Computed values

When a complex of an interstitial beryllium atom and iron replacing gallium (Be_i–Fe_Ga) in gallium nitride (charge +2, Cs symmetry, local vibrational mode: the highest of 5) is calculated with r2SCAN, the fraction of the mode's kinetic energy localized on the defect's Be atom is 0.67, the mode kinetic energy fraction on N at 1.66 Å from the defect's Be is 0.17, the fraction of the mode's kinetic energy on an N atom 1.68 Å from the defect's Be (larger fraction of 2 such atoms) is 0.04, the proportion of the vibrational mode's kinetic energy carried by an N neighbour 1.68 Å away from the Be of the defect (lesser share of 2 such neighbours) is 0.02 and the inclination to the c axis of the motion of the beryllium atom in the defect is 90 °. When a Zn atom (neighbours O at 1.87, 1.96, 2.04, 2.07 and 2.45 Å; nearest metal Zn at 2.74 Å; 3.59 Å from the defect) at interstitial H (charge +1; as a hydroxyl; nearest metals Zn at 2.2 Å, Zn at 2.3 Å, Zn at 2.4 Å, Zn at 2.5 Å and Zn at 2.6 Å) in amorphous In-Zn oxide (In:Zn = 1:5) is calculated with LAK on r2SCAN geometries (remark: such values missed their lab check; a learned potential made the glass), the ⁶⁷Zn quadrupolar coupling constant C_Q is -28.0 MHz and the quadrupolar asymmetry parameter ηQ is 0.12. We ran rev-vdW-DF2 on the band of the symmetric Si-C stretch of CH3 bonded to Si (one mode per cell) at the reacting site after the step SiMe3(NMe2) → SiMe3* + NMe2* on bare β-Ga2O3(010) (1.4 nm² cell) (remark: not checked against measurements; the product may have lower forms) and found that its IR intensity per cell from the dynamic dipole normal to the surface is 1.1 km/mol. We ran transition-state theory with Eckart tunneling on PW6B95-D3(BJ)//ωB97X-D3(BJ) on the vapor-phase ligand metathesis of AlH2(C2H5) with SiH4 giving AlH3 and SiH3CH2CH3 (remark: not checked against measurements) and found that its log10 rate constant (cm3 molecule-1 s-1, 100 °C, high-P limit) is -25.3, its log10 rate constant (cm3 molecule-1 s-1, 200 °C, high-P limit) is -22.8, its log10 rate constant (cm3 molecule-1 s-1, 300 °C, high-P limit) is -21.2 and its log10 rate constant (cm3 molecule-1 s-1, 400 °C, high-P limit) is -20.0.